DFT results

Formula & Space group & Case & Theory & Result \\
\hline
MgHf2Rh4Zn & R-3m & neutral Rh-on-Zn antisite, 32-atom cell, from the pure elements & MACE-MPA-0 (machine-learned potential) & formation energy E_f 1.2 eV \\
ordered Sc0.25In0.25Al0.5N & No. 25 & Pb atom occupying an Al lattice site (site 1 of 2), substitution level 1/8 & MACE-MPA-0 (machine-learned potential) & ΔE_sub 5.8 eV \\